DFT results

rutile TiO<sub>2</sub>, fluorine-fluorine pair (F<sub>O</sub>–F<sub>O</sub>), charge 0, spin 1, about C2 symmetry, nucleus: O with 3 Ti at 1.87 to 2.03 Å, 2.03 Å from the atom with the most spin, mean of 2 alike by r2SCAN on HSE06 geometries -> N↑ − N↓ in the atom's Voronoi cell 0.009 electrons
sapphire (Al<sub>2</sub>O<sub>3</sub>), chlorine-gallium pair (Cl<sub>O</sub>–Ga<sub>Al</sub>), charge +2, spin 1/2, about C1 symmetry, nucleus: Al with 6 O at 1.83 to 1.98 Å, 1.94 Å from the atom with the most spin by hybrid DFT (HSE06) -> N↑ − N↓ in the atom's Voronoi cell -0.004 electrons, atomic s spin population ρ<sub>s</sub> (PAW sphere) -0.002 electrons, p-orbital spin population in the atom's PAW sphere -0.003 electrons
4H-SiC, palladium substituting for silicon (Pd<sub>Si</sub>), 4H polytype, charge 0, spin 1, on the hexagonal site of Si, about Cs symmetry, nucleus: Si with 4 C at 1.85 to 1.90 Å, 3.11 Å from the atom with the most spin, mean of 2 alike by r2SCAN on HSE06 geometries (remark: the ground state is unsure) -> N↑ − N↓ in the atom's Voronoi cell 0.014 electrons
InP, vacancy-hydrogen pair (Va<sub>P</sub>–H<sub>i</sub>), charge +1, spin 1/2, about Cs symmetry, nucleus: In with 3 P at 2.56 to 2.60 Å, with the most spin by r2SCAN on HSE06 geometries (remark: this charge is never the stable one) -> N↑ − N↓ in the atom's Voronoi cell 0.399 electrons
hafnon (HfSiO<sub>4</sub>), vanadium substituting for hafnium, charge -1, spin 1, about Cs symmetry, nucleus: O with 1 Si at 1.62 Å, 1 V at 2.10 Å and 1 Hf at 2.22 Å, 2.1 Å from the atom with the most spin, mean of 2 alike by r2SCAN on HSE06 geometries -> N↑ − N↓ in the atom's Voronoi cell 0.010 electrons
bixbyite Y<sub>2</sub>O<sub>3</sub>, calcium substituting for yttrium (Ca<sub>Y</sub>), charge 0, spin 1/2, on the Y site with 6 O at a mean 2.28 Å, about C1 symmetry, nucleus: Y with 6 O at 2.17 to 2.53 Å, 2.53 Å from the atom with the most spin by hybrid DFT (HSE06) (remark: a lower, rearranged state exists) -> N↑ − N↓ in the atom's Voronoi cell -0.002 electrons, atomic s spin population ρ<sub>s</sub> (PAW sphere) -0.002 electrons, p-orbital spin population in the atom's PAW sphere 0.003 electrons, integrated d spin density inside the atomic PAW sphere -0.005 electrons, f component of the site's PAW-sphere spin magnetisation 0.004 electrons
Ge, substitutional iron (Fe<sub>Ge</sub>), at the measured lattice, charge -2, spin 2, about D2d symmetry, nucleus: Ge with 4 Ge at 2.43 to 2.46 Å, 4.01 Å from the atom with the most spin, mean of 4 alike by DD-PBE0 on HSE06 geometries -> N↑ − N↓ in the atom's Voronoi cell 0.011 electrons
Si, sulfur-selenium pair (S<sub>Si</sub>–Se<sub>Si</sub>), charge +1, spin 1/2, about C3v symmetry, nucleus: Si with 1 S at 2.29 Å and 3 Si at 2.33 to 2.36 Å, with the most spin, mean of 3 alike by r2SCAN on HSE06 geometries (remark: probably depends on the cell's size; sensitive to the k-mesh) -> N↑ − N↓ in the atom's Voronoi cell 0.058 electrons